gaseous V(OH)3, name: trihydroxovanadium / binary-encounter-Bethe (BEB) theory on Hartree-Fock orbitals with an ωB97M-V threshold (remark: not checked against measurements; Hartree-Fock's electronic state may differ from DFT's) / electron-impact ionization rate coefficient (Maxwellian electrons, kT = 2 eV): 1.3e-16 m³/s / electron-impact ionization rate coefficient (Maxwellian electrons, kT = 3 eV): 1.1e-15 m³/s / electron-impact ionization rate coefficient (Maxwellian electrons, kT = 5 eV): 8.2e-15 m³/s / electron-impact ionization rate coefficient (Maxwellian electrons, kT = 10 eV): 4.8e-14 m³/s
gaseous AsFCl2, name: dichlorofluoroarsine / binary-encounter-Bethe (BEB) theory on Hartree-Fock orbitals with an ωB97M-V threshold (remark: not checked against measurements) / electron-impact ionization rate coefficient (Maxwellian electrons, kT = 2 eV): 1.2e-16 m³/s / electron-impact ionization rate coefficient (Maxwellian electrons, kT = 3 eV): 1.3e-15 m³/s / electron-impact ionization rate coefficient (Maxwellian electrons, kT = 5 eV): 1e-14 m³/s / electron-impact ionization rate coefficient (Maxwellian electrons, kT = 10 eV): 6.1e-14 m³/s
gaseous InBr3, name: indium tribromide / binary-encounter-Bethe (BEB) theory on Hartree-Fock orbitals with an ωB97M-V threshold (remark: not checked against measurements) / electron-impact ionization rate coefficient (Maxwellian electrons, kT = 2 eV): 4.2e-16 m³/s / electron-impact ionization rate coefficient (Maxwellian electrons, kT = 3 eV): 3.7e-15 m³/s / electron-impact ionization rate coefficient (Maxwellian electrons, kT = 5 eV): 2.4e-14 m³/s / electron-impact ionization rate coefficient (Maxwellian electrons, kT = 10 eV): 1.2e-13 m³/s
gaseous TaCl(OMe), name: chloro(methoxo)tantalum / binary-encounter-Bethe (BEB) theory on Hartree-Fock orbitals with an ωB97M-V threshold (remark: not checked against measurements; Hartree-Fock's electronic state may differ from DFT's; a ground state's spin is unsure; spin-contaminated) / electron-impact ionization rate coefficient (Maxwellian electrons, kT = 2 eV): 7.2e-16 m³/s / electron-impact ionization rate coefficient (Maxwellian electrons, kT = 3 eV): 4.2e-15 m³/s / electron-impact ionization rate coefficient (Maxwellian electrons, kT = 5 eV): 2.2e-14 m³/s / electron-impact ionization rate coefficient (Maxwellian electrons, kT = 10 eV): 9.7e-14 m³/s
gaseous ScS, name: scandium monosulfide / binary-encounter-Bethe (BEB) theory on Hartree-Fock orbitals with an ωB97M-V threshold (remark: not checked against measurements; Hartree-Fock's electronic state may differ from DFT's) / electron-impact ionization rate coefficient (Maxwellian electrons, kT = 2 eV): 1.7e-15 m³/s / electron-impact ionization rate coefficient (Maxwellian electrons, kT = 3 eV): 8.2e-15 m³/s / electron-impact ionization rate coefficient (Maxwellian electrons, kT = 5 eV): 3.3e-14 m³/s / electron-impact ionization rate coefficient (Maxwellian electrons, kT = 10 eV): 1.1e-13 m³/s
gaseous S(OH)(OiPr), name: hydroxo(isopropoxo)sulfur / binary-encounter-Bethe (BEB) theory on Hartree-Fock orbitals with an ωB97M-V threshold (remark: not checked against measurements) / electron-impact ionization rate coefficient (Maxwellian electrons, kT = 2 eV): 3.4e-16 m³/s / electron-impact ionization rate coefficient (Maxwellian electrons, kT = 3 eV): 2.5e-15 m³/s / electron-impact ionization rate coefficient (Maxwellian electrons, kT = 5 eV): 1.6e-14 m³/s / electron-impact ionization rate coefficient (Maxwellian electrons, kT = 10 eV): 8.7e-14 m³/s
gaseous Si2H5Cl, name: chlorodisilane / binary-encounter-Bethe (BEB) theory on Hartree-Fock orbitals with an ωB97M-V threshold (remark: not checked against measurements) / electron-impact ionization rate coefficient (Maxwellian electrons, kT = 2 eV): 2.2e-16 m³/s / electron-impact ionization rate coefficient (Maxwellian electrons, kT = 3 eV): 2.1e-15 m³/s / electron-impact ionization rate coefficient (Maxwellian electrons, kT = 5 eV): 1.5e-14 m³/s / electron-impact ionization rate coefficient (Maxwellian electrons, kT = 10 eV): 8.2e-14 m³/s
gaseous GaF2I, name: difluoroiodogallium / binary-encounter-Bethe (BEB) theory on Hartree-Fock orbitals with an ωB97M-V threshold (remark: not checked against measurements) / electron-impact ionization rate coefficient (Maxwellian electrons, kT = 2 eV): 1.9e-16 m³/s / electron-impact ionization rate coefficient (Maxwellian electrons, kT = 3 eV): 1.7e-15 m³/s / electron-impact ionization rate coefficient (Maxwellian electrons, kT = 5 eV): 1.1e-14 m³/s / electron-impact ionization rate coefficient (Maxwellian electrons, kT = 10 eV): 5.8e-14 m³/s
gaseous Zr(MeCp)Me, name: methyl(methylcyclopentadienyl)zirconium / binary-encounter-Bethe (BEB) theory on Hartree-Fock orbitals with an ωB97M-V threshold (remark: not checked against measurements; Hartree-Fock's electronic state may differ from DFT's) / electron-impact ionization rate coefficient (Maxwellian electrons, kT = 2 eV): 2.5e-15 m³/s / electron-impact ionization rate coefficient (Maxwellian electrons, kT = 3 eV): 1.1e-14 m³/s / electron-impact ionization rate coefficient (Maxwellian electrons, kT = 5 eV): 4.7e-14 m³/s / electron-impact ionization rate coefficient (Maxwellian electrons, kT = 10 eV): 1.9e-13 m³/s
gaseous CuMe2, name: dimethylcopper / binary-encounter-Bethe (BEB) theory on Hartree-Fock orbitals with an ωB97M-V threshold (remark: not checked against measurements; its ionization threshold is unsure; Hartree-Fock's electronic state may differ from DFT's) / electron-impact ionization rate coefficient (Maxwellian electrons, kT = 2 eV): 2.9e-16 m³/s / electron-impact ionization rate coefficient (Maxwellian electrons, kT = 3 eV): 2.1e-15 m³/s / electron-impact ionization rate coefficient (Maxwellian electrons, kT = 5 eV): 1.3e-14 m³/s / electron-impact ionization rate coefficient (Maxwellian electrons, kT = 10 eV): 6.5e-14 m³/s
gaseous IrCl(CO), name: carbonylchloroiridium / binary-encounter-Bethe (BEB) theory on Hartree-Fock orbitals with an ωB97M-V threshold (remark: not checked against measurements; Hartree-Fock's electronic state may differ from DFT's) / electron-impact ionization rate coefficient (Maxwellian electrons, kT = 2 eV): 2.7e-16 m³/s / electron-impact ionization rate coefficient (Maxwellian electrons, kT = 3 eV): 2.3e-15 m³/s / electron-impact ionization rate coefficient (Maxwellian electrons, kT = 5 eV): 1.5e-14 m³/s / electron-impact ionization rate coefficient (Maxwellian electrons, kT = 10 eV): 7.7e-14 m³/s
gaseous HfCl4, name: hafnium tetrachloride / binary-encounter-Bethe (BEB) theory on Hartree-Fock orbitals with an ωB97M-V threshold (remark: not checked against measurements; Hartree-Fock's electronic state may differ from DFT's) / electron-impact ionization rate coefficient (Maxwellian electrons, kT = 2 eV): 1.9e-16 m³/s / electron-impact ionization rate coefficient (Maxwellian electrons, kT = 3 eV): 2.2e-15 m³/s / electron-impact ionization rate coefficient (Maxwellian electrons, kT = 5 eV): 1.8e-14 m³/s / electron-impact ionization rate coefficient (Maxwellian electrons, kT = 10 eV): 1e-13 m³/s